Calculated properties

We ran rev-vdW-DF2 on the reaction Ru(C2H5)Cp(CO)2* → Ru(cyclo[CCHCHCHCH])(C2H5)(CO)2* + H* on Ru(0001) precovered with 7.5 NH per nm² (cell cross-section 1.59 nm^2) (remark: this method missed its lab check on clean surfaces' barriers; the layer has a lower arrangement that the search missed) and found that its activation barrier from the adsorbed reactant is 0.51 eV, its energy of the transition state relative to the gas-phase reactant is -1.48 eV and its energy of the transition state less that on the clean surface, both relative to the gas is 1.15 eV.

We ran RPBE//r2SCAN+rVV10 on the reaction SiHCl* → SiCl* + H* (decomposition of an adsorbed fragment; the group's H moves to a surface Ge atom that is bonded to its site) bridging neighbouring atoms of two dimers in one row (Ge and Ge) on otherwise clean Si(001)-2×1, with its top layer of Ge (2.36 nm² cell) (remark: r2SCAN+rVV10 missed its lab check on barriers; the reference surface relaxed to a lower form) and found that its activation barrier is 0.85 eV.

We ran PBEsol on HSE06 geometries on Hf at the Ge position paired with a H interstitial defect in α-quartz GeO2 (charge 0, spin 1/2, about C1 symmetry, nucleus: O with 1 H at 0.98 Å, 1 Hf at 2.02 Å and 1 Ge at 2.18 Å, 2.18 Å from the atom with the most spin) (remark: this charge is never the stable one) and found that its isotropic ¹⁷O hyperfine coupling a is -126 MHz, its axial ¹⁷O hyperfine coupling b (A∥ = a + 2b) is -22.2 MHz, its quadrupole coupling eQVzz/h of ¹⁷O is -5.36 MHz and its net spin on the atom (in its Voronoi cell) is 0.145 electrons.

We ran harmonic transition-state theory on rev-vdW-DF2 on the TaSi2(10-12) surface reaction Ta(CH3)3Cl2* → Ta(CH2)(CH3)2Cl2* + H* (Si-terminated slab, 11.8 at./nm² of preadsorbed Si) (cell cross-section 1.53 nm^2) (remark: this method missed its lab check on clean surfaces' barriers; the surface itself rearranges; only an estimate, as no saddle converged; may be too fast, as any rise to the separated fragments isn't counted) and found that its log10 of the forward rate constant in s⁻¹ (200 °C) is -1.4, its log10 of the forward rate constant in s⁻¹ (300 °C) is 0.8, its log10 of the forward rate constant in s⁻¹ (400 °C) is 2.4 and its log10 of the reaction probability per collision from the gas (300 °C) is -10.9.